Task: estimate the r2SCAN meta-GGA result for C substituting for N (6-fold site) in Mg3BN3 (P4/mmm) (1 in 24).
Answer: lattice parameter a 3.088 angstrom, unit-cell edge length c 7.886 angstrom, average of the 6 shortest interatomic distances from the doping site 2.179 angstrom and change in average atomic volume 0.795 %

Q: What does DFT (PBEsol) give for P substituting for As in Pd4Cu3As (I4/mmm) (1 in 4)?
A: The near-Fermi-level density of states (DOS, window half-width ≈ 0.4 eV) is 0.425 states/eV per atom.

Q: What does HSE06@PBE give for the (010) bismuth selenide iodide surface (Pnma) (4.2 Å slab)?
A: The valence band maximum below the vacuum level is 6.6 eV.
Experiment gives BiSeI (Pnma) an ionisation energy of 6.3 eV (approximate, BiOI contamination on sample surface).

Task: estimate the HSEsol result for a (311)-cut slab of dilithium oxide (around 14 Å in thickness).
Answer: valence band maximum below the vacuum level 5.1 eV

Q: What does r2SCAN-L give for TiHfAsP (P6<sub>3</sub>mc)?
A: The near-Fermi-level density of states (DOS, window half-width ≈ 0.4 eV) is 0.376 states/eV per atom.

Task: estimate the PET-OMat-S (machine-learned potential) result for Al3B2N4P (Imm2).
Answer: transverse sound velocity v<sub>t</sub> of the polycrystalline aggregate 6.157 km s⁻¹ and Debye temperature derived from elastic moduli 948.4 K

Task: estimate the PET-OMat-S (machine-learned potential) result for intermetallic Mg<sub>3</sub>CdHf<sub>4</sub>Bi<sub>4</sub> (Amm2).
Answer: formation energy -0.2 eV atom⁻¹

Task: estimate the r2SCAN meta-GGA result for the (11-20) surface of Co2Pt2Ni3 (R-3m) (6.5 Å film).
Answer: ⟨d<sub>NN</sub>⟩ 2.410 angstrom, slab thickness between the outermost nuclei 5.356 angstrom and minimum interatomic distance 2.309 angstrom

Task: estimate the PET-OMAD-S+D3(BJ) (machine-learned potential) result for a freestanding sheet of silicon monoselenide (Cmc2<sub>1</sub>) (layer number N = 1) (remark: doubtful).
Answer: cleaving energy 0.5 J/m²

Q: What does rVV10 give for an In<sub>Mg</sub> center (9-fold site) in intermetallic Ba<sub>3</sub>CaMg<sub>4</sub> (P4/mmm) (substituted fraction x = 1/16)?
A: The near-Fermi-level density of states (DOS, window half-width ≈ 0.4 eV) is 0.938 states/eV per atom.

Q: What does r2SCAN meta-GGA give for hafnium manganese oxide (HfMn<sub>5</sub>O<sub>6</sub>) (P-6) (remark: not the ground state)?
A: The net spin moment is 1.9 μB per atom.

Task: estimate the MS1 result for a Pb<sub>In</sub> center in magnesium indium aluminum telluride (MgInAlTe<sub>4</sub>) (I-4) (substituted fraction x = 1/5) (remark: doubtful: it includes the strain energy of another functional's geometry).
Answer: substitutional energy 1.0 eV

Q: What does r2SCAN meta-GGA give for In<sub>3</sub>Al<sub>2</sub>LiS<sub>4</sub>Se<sub>4</sub> (P-4)?
A: The m<sub>e</sub>* is 0.24 m0.

Task: estimate the DFT (PBEsol) result for GeSi<sub>4</sub>C (Imm2).
Answer: near-Fermi-level density of states (DOS, window half-width ≈ 0.4 eV) 0.062 states/eV per atom

Q: What does r2SCAN meta-GGA give for strontium calcium hafnium antimonide (Sr<sub>3</sub>CaHf<sub>4</sub>Sb<sub>8</sub>) (R-3m)?
A: The formation energy is -0.9 eV atom⁻¹.

Q: What does DFT (PBEsol) give for UCs<sub>2</sub>I<sub>4</sub>Br<sub>2</sub> (I4/mmm)?
A: The net spin moment is 0.2 μB per atom.

Task: estimate the r2SCAN+SOC result for the (010) intermetallic TaSn<sub>2</sub> surface (Fddd) (9.8 Å slab).
Answer: work function φ 4.0 eV

Q: What does r2SCAN+rVV10 give for a sheet of Ti2PSe2 (R-3m) (2 layers)?
A: The theoretical E<sub>gap</sub> is 0.0 eV.

Q: What does DFT (PBEsol) give for the (001) intermetallic FePt<sub>2</sub> surface (I4<sub>1</sub>/amd) (5.7 Å slab)?
A: The work function φ is 5.3 eV.

Q: What does MACE-MPA-0 (machine-learned potential) give for Si substituting for P (site 2 of 6) in Ga2B2P3Sb (P1) (1 in 12)?
A: The substitutional energy is 1.0 eV.

Task: estimate the r2SCAN meta-GGA result for a Sb<sub>i</sub><sup>0</sup> center in Ba<sub>4</sub>SbSe<sub>2</sub>Br (I4/mmm) (32-atom cell, chemical potentials of the pure elements) (remark: doubtful: it includes the strain energy of another functional's geometry).
Answer: defect formation enthalpy ΔH<sub>f</sub> 2.9 eV

Task: estimate the SCAN+rVV10 result for a neutral Sc-on-Y antisite (site 1 of 3) in Y5Sc3Sb8 (R-3m) (32-atom cell, from the pure elements) (remark: doubtful: it includes the strain energy of another functional's geometry).
Answer: defect formation enthalpy ΔH<sub>f</sub> 0.5 eV

Task: estimate the r2SCAN meta-GGA result for TiB (Pnma).
Answer: near-Fermi-level density of states (DOS, window half-width ≈ 0.2 eV) 0.461 states/eV per atom

Task: estimate the TASK result for scandium chromium telluride (ScCr<sub>2</sub>Te<sub>4</sub>) (C2/m).
Answer: net spin moment 1.0 μB per atom

Q: What does HSE06+D3(BJ) give for a sheet of CuS2C2O6F6 (P-1) (1 layer) (remark: doubtful)?
A: The m<sub>e</sub>* is 4.89 m0.

Task: estimate the r2SCAN meta-GGA result for an Ag<sub>Pd</sub> center in intermetallic Mg<sub>4</sub>Pd<sub>3</sub> (R-3) (substituted fraction x = 1/12).
Answer: substitutional energy 1.0 eV

Task: estimate the r2SCAN meta-GGA result for a P<sub>Ga</sub><sup>0</sup> center in Al<sub>3</sub>GaPAs<sub>3</sub> (P3m1) (32-atom cell, chemical potentials of the pure elements).
Answer: defect formation enthalpy ΔH<sub>f</sub> 2.7 eV

Task: estimate the r2SCAN+D4 result for a V<sub>Sr</sub><sup>0</sup> center (site 1 of 2) in radium strontium sulfide (RaSr<sub>3</sub>S<sub>4</sub>) (Cmmm) (32 atoms per supercell).
Answer: cell spin magnetic moment 2 Bohr magnetons and highest spin magnetic moment among all atomic sites 0.326 Bohr magnetons

Q: What does MACE-MPA-0 (machine-learned potential) give for strontium aluminum arsenide (SrAl<sub>2</sub>As<sub>2</sub>) (P6<sub>3</sub>/mmc)?
A: The G<sub>H</sub> is 39.70 GPa, the Hill Young's modulus E<sub>H</sub> is 97.77 GPa, the C<sub>11</sub> is 109.4 GPa, the C<sub>12</sub> is 36.62 GPa, the C<sub>13</sub> is 35.82 GPa and the C<sub>33</sub> is 110.6 GPa.

Q: What does MACE-MPA-0 (machine-learned potential) give for the (001) intermetallic IrCo<sub>8</sub> surface (I4/mmm) (3.5 Å slab)?
A: The E<sub>surf</sub> is 2.6 J/m².

Task: estimate the r2SCAN meta-GGA result for a Tl<sub>In</sub> center in strontium indium chromium oxide (Sr<sub>3</sub>InCrO<sub>6</sub>) (R-3c) (substituted fraction x = 1/4) (remark: not the ground state).
Answer: substitutional energy 2.5 eV

Q: What does rev-vdW-DF2 give for tantalum molybdenum selenide (TaMo<sub>3</sub>Se<sub>8</sub>) (P-6m2)?
A: The formation energy is -0.7 eV atom⁻¹.